DFT results

formula & symmetry & system & functional & remark & result & experiment \\
\hline
AgAl$_{2}$Ni & Fm-3m & - & PBEsol & - & volume 13.7 Å^3/atom & - \\
S$_{2}$SeTe$_{2}$Zn$_{5}$ & Cm & +2% biaxial strain in the (001) plane, other dimensions held & Stillinger-Weber (force field) & - & strain energy E$_{s}$ 11.22 meV/atom; mean in-plane stress (negative in compression) 3.588 GPa & - \\
RuTi3CN & Amm2 & - & r²SCAN & - & theoretical density 6.117 g/cm³; mean NN distance 2.021 angstrom; lattice constant a 3.056 angstrom; unit-cell parameter b 6.996 angstrom; cell length c 6.875 angstrom; average Ru-site bond length (3 nearest neighbors) 2.101 angstrom & - \\
Ag$_{2}$CdSc & P4mm & - & SevenNet-0 (machine-learned potential) & doubtful: it relaxed to a cell whose proportions differ from the given one's by over 8% & compression modulus 76 GPa & - \\
BeHg3S4 & I-42m & +0.5% biaxial strain in the (001) plane & HSE06 & - & calculated minimum direct band gap 1.385 eV; strain energy E$_{s}$ 0.251 meV/atom; mean in-plane stress (negative in compression) 0.359 GPa & - \\
AlBInP$_{3}$ & Cm & - & r²SCAN & - & mean first-shell distance at the P site 2.193 angstrom & - \\
Hf$_{2}$N$_{2}$S & P6$_{3}$/mmc & - & PET-OMAD-S (machine-learned potential) & without LO-TO splitting & highest optical phonon frequency at Γ 618 cm^-1 & - \\
Mg$_{2}$PbSSe$_{2}$ & C2/m & - & PBEsol & - & maximum phonon frequency at Γ (simulation cell) 306.3 cm^-1; E$_{mix}$ (ref. Mg$_{2}$PbS$_{3}$ and Mg$_{2}$PbSe$_{3}$, both P-3m1) 3.209 meV/atom & - \\
RhCu2Zn4 & I4/mmm & - & PET-OMat-S (machine-learned potential) & without LO-TO splitting & highest optical phonon frequency at Γ 253 cm^-1 & - \\
CuZnAs & P63mc & +2.4% biaxial strain in the (11-20) plane & r²SCAN & - & volume 18.2 Å^3/atom & - \\
zirconium orthogermanate (ZrGeO$_{4}$) & Cmmm & +3% biaxial strain in the (001) plane, other dimensions held & MACE-MPA-0 (machine-learned potential) & - & strain energy E$_{s}$ 24.38 meV/atom; mean in-plane stress (negative in compression) 10.40 GPa & - \\
Al4P2AsSb & Amm2 & -0.75% biaxial strain in the (001) plane & rSCAN & - & strain energy E$_{s}$ 1.017 meV/atom; mean in-plane stress (negative in compression) -0.922 GPa & - \\
TiVGe & P4/nmm & - & LDA & doubtful: it includes the strain energy of another functional's geometry & ΔE$_{f}$ -0.63 eV/atom & - \\
BiBr$_{6}$Li$_{2}$Na & R-3 & - & PBEsol & - & effective mass of electrons 0.72 m_0 & - \\
L12 MnNi$_{3}$ & - & +1% uniaxial strain along [110] & PBEsol & - & magnetic moment per atom 1.14 μB per atom & unstrained Ni0.75Mn0.25 (Pm-3m): saturation moment per atom = 1.02 μB (atomically ordered) \\
Ca$_{2}$HgPb & Fm-3m & on the lattice of Ca2HgGe & LDA & - & lowest q = 0 optical phonon frequency ν$_{opt}$ (minus sign if imaginary) 72.22 cm^-1 & - \\